First-principles data

* Ca2YCu2 (space group P4/mbm, tetragonal): vdW-DF-C09 D(E) averaged from about 0.4 eV below to about 0.4 eV above EF 0.774 states/eV per atom
* CoPdSb2 (space group P-3m1, trigonal): HSE12 D(E) averaged from about 0.4 eV below to about 0.4 eV above EF 0.396 states/eV per atom